crystal  symmetry  case  method  remark  result
hexagonal MoC  P$\bar{6}$m2, No. 187  Ni diffusion via vacancies, substitutional on the C site, paired with V_C  DFT-r2SCAN  not checked against measurements; activation energies built on it missed their lab check  migration barrier within the (001) plane 1.98 eV; upper bound on the 3D migration barrier 3.92 eV; peak energy of the highest impurity–vacancy exchange step, measured from the most strongly bound impurity–vacancy pair 0.19 eV
cubic AlP  -  Pt substituting for Al, best-case growth conditions for incorporation, μ_Pt = -1.29 eV and μ_Al = -0.95 eV with the elemental standard states as zero  r²SCAN with HSE06 band edges  not checked against measurements  charge-state +2 formation energy (E$_{F}$ at the VB maximum) 1.91 eV; charge-state +1 formation energy (E$_{F}$ at the VB maximum) 2.12 eV; charge-state 0 formation energy (E$_{F}$ at the VB maximum) 2.98 eV; charge-state -1 formation energy (E$_{F}$ at the VB maximum) 4.29 eV; charge-state -2 formation energy (E$_{F}$ at the VB maximum) 6.51 eV; defect formation energy with E$_{F}$ halfway between the VBM and CBM 2.98 eV